- layered LiTiO2 (R-3m): r²SCAN G 80 GPa, tensile modulus 200 GPa
- GeO5Sm2 (C2/c): Boltzmann equation in the hybrid HSE06 coherence (tunnelling) conductivity normalised to total κ_L at 300 K (HSE06 + BTE) 16.04 %, ratio of κ_L along the most conductive direction to that along the least conductive at 300 K (Boltzmann transport, HSE06) 1.11, lowest directional lattice thermal conductivity at 300 K from the Boltzmann transport equation with HSE06 2.51 W/m·K, mean fractional phonon linewidth ⟨Γ/ω⟩ at T = 300 K from HSE06 2.3 %, directionally averaged HSE06 κ_L at 300 K 2.65 W/m·K
- CuS2 (Pa-3): r²SCAN bulk resistivity at room temperature 33.1 μΩ cm
- P2O5 (phosphorus(V) oxide) (P321), (11-20) surface: r²SCAN γ_surf 0.21 J/m²
- Mg3Mn2Mo7N14OZn3 (P3m1): HSE06 calculated band-gap energy 1.06 eV
- LuO3Y (P63/mmc): r²SCAN ΔE_f -3.79 eV atom⁻¹
- Cs2TlCuVTe4 (Pna21): r²SCAN Λ at κ_cum/κ_L = 0.5 (r2SCAN phonon BTE, 300 K) 13.6 nm, proportion of heat-carrying phonon scattering due to four-phonon interactions in an r2SCAN BTE calculation at 300 K 10.9 %
- PtSeSn (P213), temperature: 300: Boltzmann equation in PET-MAD, on a structure that the potential relaxed and DFT didn't relative weight of the Wigner coherence term in κ_lat at 300 K (BTE with an ML interatomic potential) 0.84 %, MLIP-BTE ratio of four-phonon to total scattering for heat-conducting modes at T = 300 K 3.1 %, phonon mean-free-path at a normalised accumulated thermal conductivity of 0.5 at 300 K (Peierls–Boltzmann equation, ML interatomic potential) 111.1 nm, a-axis lattice thermal conductivity at 300 K (BTE, machine-learned potential) 10.93 W/m·K, κ_lat along the b axis at 300 K from the phonon Boltzmann equation with a machine-learned potential 10.93 W/m·K, c-axis phonon thermal conductivity κ_ph at T = 300 K (Boltzmann transport equation, MLFF) 10.93 W/m·K
- HgCd2ZnSb4 (Pc): HSE06 average volume per atom 28.3 Å³/atom
- Ti2O (dititanium monoxide) (Pbcn): r²SCAN bulk modulus K 199 GPa
- Al3ILi4Te6 (R3), temperature: 300: HSE06 HSE06 lattice thermal conductivity κ_lat in the c direction at 300 K from the phonon Boltzmann equation 4.41 W/m·K
- O8Sb2Te(111) surface (P21/c): r²SCAN γ_surf 1.32 J/m²
- TlNbO2Br2 (Amm2): r²SCAN high-frequency dielectric constant ε_∞ (r2SCAN) 5.15
- Be2GeP4Sn (P-4m2): Slack's formula on r²SCAN's elastic constants phonon thermal conductivity at T = 300 K (Slack model) 21.3 W/m·K
- Ge4Se3S (P-1): TASK calculated energy difference ΔE_g between the smallest direct and fundamental band gaps in TASK 0.00 eV
- CdGa4As4S (R3m): Boltzmann equation in the hybrid HSE06 coherence (tunnelling) conductivity normalised to total κ_L at 300 K (HSE06 + BTE) 0.62 %, ratio of κ_L along the most conductive direction to that along the least conductive at 300 K (Boltzmann transport, HSE06) 1.98, lowest directional lattice thermal conductivity at 300 K from the Boltzmann transport equation with HSE06 10.29 W/m·K, avg. phonon linewidth/frequency (300 K, BTE, HSE06) 0.68 %, directionally averaged HSE06 κ_L at 300 K 17.0 W/m·K
- Ga2Se5 (I4/m): r²SCANh magnetization M 0.00 μB per atom
- CLaNi (P42/mmc), compare: mixture: LDA calculated E_g (LDA) 0.00 eV
- Li4ZnGa2 (R3m): r²SCAN magnetization M 0.00 μB per atom
- Ge (germanium): r²SCAN bulk modulus K 71 GPa; vs experimental value: bulk modulus 74.9 GPa (298 K)
- B3C5Li4 (P-6m2): r²SCAN bulk modulus K 172 GPa
- O23Zr12 (P1), gap: G0W0, wavelength: 230, thickness: 500: an independent-particle absorption spectrum (r²SCAN, shifted to G0W0's gap) calculated absorption onset offset E_onset − E_g 0.13 eV, refractive index at 230 nm 2.56, double refraction for 230 nm light 0.201
- Sc3CuAl7Ge (Pmmm), (113) surface: r²SCAN γ_surf 1.35 J/m²
- AlAs2Sb (Pnma): HSE06 calculated lowest direct bandgap 1.19 eV
- La4Al3 (P6/mmm), wavelength: 350, thickness: 10: PBEsol, from the optical spectrum ħω_p (Drude) 3.16 eV
- Na4SnO4 (P-1), (110) surface: r²SCAN γ_surf 0.59 J/m²
- Mg31O32Zn (Pm-3m): r²SCAN G 133 GPa, tensile modulus 315 GPa
- LiN6TaZr3 (C2): r²SCAN average volume per atom 12.4 Å³/atom
- Ba2BiAlTe3Se2 (Pnma), gap: HSE06: r²SCAN with the gap of HSE06, with independent particles film thickness required to reach an optical density of 3 at 193 nm 58 nm, refractive index n of the film at 193 nm 1.60, 193 nm k value of the film 1.87
- IrO4Rh (Cmmm): r²SCAN volumetric mass density 9.46 g/cm3, formation energy with respect to competing phases -9 meV per atom, cohesive energy (E_coh) 4.97 eV atom⁻¹, density of states at the Fermi energy 0.40 per eV per atom
- Mg2O6SrTe (C2/m): HSE06 calculated band-gap energy 4.97 eV
- Au4O5W (I-4): r²SCAN+U G 6 GPa, tensile modulus 16 GPa